Computed values

Crystal & System & Functional & Remark & Result \\
\hline
Si–N bond cleavage in Si(NH$_2$)$_3$-NHSi(CH$_3$)$_3$ (a cluster model of SiCN) by H$_3$PO$_4$ in aqueous solution & 3 additional explicit H₂O, etchant at 1 mol L⁻¹, associative reaction path & ωB97M-V/SMD//B3LYP-D4 & this method missed its lab check; probably overstates the barrier, as another protonated group would leave first; ωB97M-V's Si-N barriers are far below those from measured etch rates & largest free energy barrier at 25 °C measured from the reactants or any preceding minimum 44.4 kJ mol⁻¹; common logarithm of the transition-state theory (TST) rate per bond per second in 1 molar etchant at 25 °C 5.0 \\
the aqueous cleavage of the Si-O bond of Si(OSiH3)2(OH)-OSiH3 (a cluster model of SiO2) by water (helped by NH3) & 3 further explicit waters, etchant at 1 mol/L, associative path & ωB97M-V/SMD//B3LYP-D4 & this method missed its lab check & largest free energy barrier at 25 °C measured from the reactants or any preceding minimum 58.6 kJ mol⁻¹; common logarithm of the transition-state theory (TST) rate per bond per second in 1 molar etchant at 25 °C 2.5; log k$_2$ (Eyring, per bond, k$_2$ in M⁻¹ s⁻¹, 25 °C, infinite dilution) 2.5 \\
the aqueous cleavage of the Si-N bond of Si(OH)3-N(CH3)2 (a cluster model of SiCN) by acid hydrolysis with H3O⁺ & 3 further explicit waters, etchant at 1 mol/L, an alternative to the lowest path found, associative path & LC-ωPBE-D3(BJ)/SMD//B3LYP-D4 & this method missed its lab check; ωB97M-V's Si-N barriers are far below those from measured etch rates & largest free energy barrier at 25 °C measured from the reactants or any preceding minimum 37.9 kJ mol⁻¹ \\
SiF-Si bond cleavage on model Si(111) (corner of a Si10 cage, H caps, etchant: OH⁻, solvent: water) & 3 additional explicit H₂O, etchant at 1 mol L⁻¹, associative reaction path & ωB97M-V/C-PCM//B3LYP-D4 & this method missed its lab check & largest free energy barrier at 25 °C measured from the reactants or any preceding minimum 50.6 kJ mol⁻¹; common logarithm of the transition-state theory (TST) rate per bond per second in 1 molar etchant at 25 °C 3.9 \\
Si–N bond cleavage in Si(NH$_2$)$_3$-NHCH$_3$ (a cluster model of SiCN) by H$_3$PO$_4$ in aqueous solution & microsolvated by 3 extra waters, 1 mol/L etchant, associative route, not the most favorable path found & r2SCAN-D4/SMD//B3LYP-D4 & this method missed its lab check; ωB97M-V's Si-N barriers are far below those from measured etch rates & largest free energy barrier at 25 °C measured from the reactants or any preceding minimum 49.7 kJ mol⁻¹ \\
aqueous cleavage of the Ge-Si bond of Ge(OSiH3)3-SiH3 (a cluster model of SiGe under its native oxide) by F⁻ & microsolvated by 3 extra waters, 1 mol/L etchant, associative route, not the most favorable path found & LC-ωPBE-D3(BJ)/SMD//B3LYP-D4 & this method missed its lab check; rough, as a constrained structure stands in for a saddle; ωB97M-V's barriers for Ge and SiGe are far above those from measured etch rates & largest free energy barrier at 25 °C measured from the reactants or any preceding minimum 185.6 kJ mol⁻¹ \\
Si–O hydrolysis (cluster: Si(OH)$_3$-OSi(OH)$_3$, model for: SiO$_2$, reagent and solvent: water) & associative mechanism, in pure water, 4 extra water molecules treated explicitly & PBE0-D3(BJ)/SMD//B3LYP-D4 & this method missed its lab check & largest free energy barrier at 25 °C measured from the reactants or any preceding minimum 78.9 kJ mol⁻¹; log10 of the Eyring rate constant per bond (s⁻¹) in pure water at 25 °C -1.0 \\
W-O bond breaking by HF(aq) plus H$_3$O⁺(aq) in WO$_3$ modeled as a WO$_2$(OH)-OWO$_2$OH cluster & 3 extra explicit H2O, [preassociated etchant] = 1 M, via initial coordination of the entering group to the metal & PBE0-D3(BJ)/SMD//B3LYP-D4 & this method missed its lab check; the metal has fewer neighbors than in many solids, so may react far more easily than its film; the metal may hold too few waters; ωB97M-V's barriers on metals are below measured ones; forms with a further bridge, which can be much lower, were left out & largest free energy barrier at 25 °C measured from the reactants or any preceding minimum 46.9 kJ mol⁻¹; log10 of the Eyring rate constant per bond (s⁻¹) at 25 °C and 1 M preassociated etchant 4.6 \\
acid hydrolysis of the Si-N bond in the silicon oxynitride cluster model Si(OSiH$_3$)$_2$(NH$_2$)-NHSiH$_3$ by aqueous H$_3$O⁺ & 3 additional explicit H₂O, etchant at 1 mol L⁻¹, associative reaction path & ωB97M-V/C-PCM//B3LYP-D4 & this method missed its lab check; ωB97M-V's Si-N barriers are far below those from measured etch rates & largest free energy barrier at 25 °C measured from the reactants or any preceding minimum 23.6 kJ mol⁻¹; common logarithm of the transition-state theory (TST) rate per bond per second in 1 molar etchant at 25 °C 8.7 \\
acetic acid-induced Si–O scission in Si(OH)F$_2$-OSiH$_3$ (a cluster mimicking SiO$_2$) in aqueous medium & 3 additional explicit H₂O, etchant at 1 mol L⁻¹, associative reaction path & ωB97M-V/SMD//B3LYP-D4 & this method missed its lab check & largest free energy barrier at 25 °C measured from the reactants or any preceding minimum 72.8 kJ mol⁻¹; common logarithm of the transition-state theory (TST) rate per bond per second in 1 molar etchant at 25 °C 0.0; log k$_2$ (Eyring, per bond, k$_2$ in M⁻¹ s⁻¹, 25 °C, infinite dilution) 0.0 \\
the aqueous cleavage of the Sn-O bond of Sn(OH)3-OSn(OH)3 (a cluster model of SnO2) by acid hydrolysis with H3O⁺ & 2 further explicit waters, etchant at 1 mol/L, hydrolysis & ωB97M-V/SMD//B3LYP-D4 & this method missed its lab check; the metal has fewer neighbors than in many solids, so may react far more easily than its film; the metal may hold too few waters; ωB97M-V's barriers on metals are below measured ones; forms with a further bridge, which can be much lower, were left out & largest free energy barrier at 25 °C measured from the reactants or any preceding minimum 55.0 kJ mol⁻¹; common logarithm of the transition-state theory (TST) rate per bond per second in 1 molar etchant at 25 °C 3.2 \\
aqueous cleavage of the Ge-H bond of GeH(GeH3)2-H (a cluster model of germanium) by water (helped by ethylenediamine) & 3 additional explicit H₂O, etchant at 1 mol L⁻¹, associative reaction path & ωB97M-V/C-PCM//B3LYP-D4 & this method missed its lab check; rough, as its top isn't a saddle; ωB97M-V's barriers for Ge and SiGe are far above those from measured etch rates & largest free energy barrier at 25 °C measured from the reactants or any preceding minimum 162.7 kJ mol⁻¹; common logarithm of the transition-state theory (TST) rate per bond per second in 1 molar etchant at 25 °C -15.7 \\